First-principles data

Within RPBE-D3//r²SCAN+rVV10, F on the bare amorphous Al₂O₃ surface (0.90 adsorbates per nm²) (remark: not checked against measurements; one small patch, and a learned potential made the glass; a bond of the surface opens) is found to have a binding energy to the surface (negative if bound) of -3.03 eV and an adsorption energy E_ads, with ½ E(F₂) as the adsorbate reference of -2.05 eV. C2H4 adsorbed on α-cristobalite SiO2(101) with 4.9 single silanols per nm² (coverage 0.61 per nm², intact) was studied in ωB97M-V//r²SCAN+rVV10 (remark: the same calculation in r2SCAN+rVV10 missed its lab check), where its binding energy to the surface (negative if bound) equals -0.34 eV. SiMe3Cl adsorbed on chlorinated monoclinic HfO2(-111), with 2.3 terminal Cl and 6.9 bridging Cl per nm² (molecularly adsorbed at 0.76 per nm²) was studied in RPA+rSE@PBEsol//r²SCAN+rVV10 (remark: not checked against measurements), where its binding energy to the surface (negative if bound) equals -0.40 eV. AsH₃ on β-Si₃N₄(0001) (6.0 F/nm², 6.0 NH/nm²) (molecularly adsorbed at 0.67 per nm²) was studied in HSE06-D3//r²SCAN+rVV10 (remark: not checked against measurements), where its binding energy to the surface (negative if bound) equals -0.37 eV. NH₃ on a Si(100)-(2×1) slab whose dimer atoms each carry one Br (molecularly adsorbed at 0.85 per nm²) was studied in r²SCAN+rVV10 (remark: not checked against measurements), where its binding energy to the surface (negative if bound) equals -0.20 eV. SiCl₄/Cl-covered GaN(0001), 3 Cl per 4 top Ga (molecularly adsorbed at 0.95 per nm²) was studied in HSE06-D3//r²SCAN+rVV10 (remark: not checked against measurements; the slab has an unscreened polarization field; a bond of the surface opens), where its binding energy to the surface (negative if bound) equals -0.46 eV. Cu(dmap)2 adsorbed on Al-terminated θ-CuAl2(001) precovered with 3.8 CH3 per nm² (1.83 nm² cell, dmap: 1-dimethylamino-2-propoxide) was studied in RPBE//rev-vdW-DF2 (remark: the same calculation in rev-vdW-DF2 missed its lab check on clean surfaces; the surface itself rearranges; the layer rearranges into a higher form than its reference, and a lower one may exist; the search may have missed a lower arrangement of the layer), where its ΔE_ads (negative for stable adsorption) equals -1.49 eV. Within r²SCAN+rVV10//rev-vdW-DF2, adsorbed SiF₃N(CH₃)₂ on Si-terminated C54-TiSi₂(111) (remark: the same calculation in rev-vdW-DF2 missed its lab check) is found to have a ΔE_ads (negative for stable adsorption) of -0.54 eV and an E_f vs. CH₄(g), NH₃(g), SiH₄(g), HF(g) and H₂(g) of -3.20 eV. Within vdW-DF2, PCl₃ on the bare rhodium (111) surface (molecularly adsorbed at 1.01 per nm²) (remark: the same calculation in r2SCAN+rVV10 missed its lab check; at best metastable, as a reacted form is lower in r2SCAN+rVV10) is found to have a binding energy to the surface (negative if bound) of -1.29 eV. N2H4 adsorbed on bare Mo(110) (coverage 0.89 per nm², intact) was studied in RPBE (remark: the same calculation in r2SCAN+rVV10 missed its lab check), where its binding energy to the surface (negative if bound) equals -0.94 eV. RuOF adsorbed on Ru(0001) with an N precoverage of 5.9 nm⁻² (supercell area of 1.02 nm²) was studied in r²SCAN+rVV10//rev-vdW-DF2 (remark: the same calculation in rev-vdW-DF2 missed its lab check on clean surfaces; may be bound too weakly, as this method favours another spin), where its ΔE_ads (negative for stable adsorption) equals -4.29 eV and its adsorption energy relative to that on the clean surface (positive = destabilized) equals 1.00 eV. Within r²SCAN+rVV10, HF on clean TiC(100) (molecularly adsorbed at 0.82 per nm²) (remark: this method missed its lab check; at best metastable, as a reacted form is lower in r2SCAN+rVV10) is found to have a binding energy to the surface (negative if bound) of -0.56 eV. Within RPBE-D3//r²SCAN+rVV10, SiH2(NEt2)2 adsorbed on bare monoclinic ZrO2(-111) (molecularly adsorbed at 0.75 per nm²) (remark: not checked against measurements) is found to have a binding energy to the surface (negative if bound) of -1.61 eV. Within r²SCAN+rVV10, GaEt3 adsorbed on bare W(110) (coverage 0.88 per nm², intact) (remark: this method missed its lab check; at best metastable, as a reacted form is lower in r2SCAN+rVV10) is found to have a binding energy to the surface (negative if bound) of -2.52 eV. trimethylaluminum (TMA) adsorbed on clean GaSb(110) (molecularly adsorbed at 0.63 per nm²) was studied in ωB97M-V//r²SCAN+rVV10 (remark: the same calculation in r2SCAN+rVV10 missed its lab check; counts from the monomer, though the vapour can be largely dimers), where its binding energy to the surface (negative if bound) equals -1.06 eV. Within HSE06-D3//r²SCAN+rVV10, atomic H adsorbed on a free monolayer of MoS2, with one top S in 16 missing (coverage 0.72 per nm²) (remark: not checked against measurements) is found to have a binding energy to the surface (negative if bound) of -2.78 eV and an adsorption energy E_ads, with ½ E(H₂) as the adsorbate reference of -0.51 eV.